First-principles data

Within an optimally tuned hybrid (PBE-based), Ga3SiCN3 (space group Pmn21) is found to have a tuned short-range Fock exchange fraction α of 24.6 % and a spread of the WF selected for tuning of 2.26 Å². Within an optimally tuned hybrid (PBE-based), wolframite-type MgWO4 (space group P2/c) is found to have a tuned short-range Fock exchange fraction α of 23.6 % and a spread of the WF selected for tuning of 1.08 Å². Ruddlesden–Popper Sr4Ti3O10 was studied in an optimally tuned hybrid (PBE-based), where its tuned short-range Fock exchange fraction α equals 24.4 % and its spread of the WF selected for tuning equals 1.29 Å². AgCd2InS4 (space group Cm) was studied in an optimally tuned hybrid (PBE-based), where its tuned short-range Fock exchange fraction α equals 27.8 % and its spread of the WF selected for tuning equals 2.19 Å². Lu4Zr3O12 (space group P-1) was studied in an optimally tuned hybrid (PBE-based), where its tuned short-range Fock exchange fraction α equals 25.3 % and its spread of the WF selected for tuning equals 1.13 Å². Within an optimally tuned hybrid (PBE-based), t-zirconium dioxide is found to have a tuned short-range Fock exchange fraction α of 24.1 % and a spread of the WF selected for tuning of 1.21 Å². AgAl3As2Te2 (space group P-4m2) was studied in an optimally tuned hybrid (PBE-based), where its tuned short-range Fock exchange fraction α equals 35.7 % and its spread of the WF selected for tuning equals 3.03 Å². Within an optimally tuned hybrid (PBE-based), hexagonal YGaO3 (space group P63cm) is found to have a tuned short-range Fock exchange fraction α of 25.2 % and a spread of the WF selected for tuning of 1.01 Å².